Computed values

According to rev-vdW-DF2, FeNbS2Te2 (P-6m2, No. 187) has an electronic density of states near the Fermi level (within about 0.2 eV) of 1.096 states/eV per atom, a spin polarisation of the electronic states near the Fermi level of -10.33 % and a largest single-site spin moment (m_max) of 1.576 μ_B. At the DFT-r2SCAN level, In8N5P3 (P3m1, No. 156) shows a volume of 19.0 A^3/atom.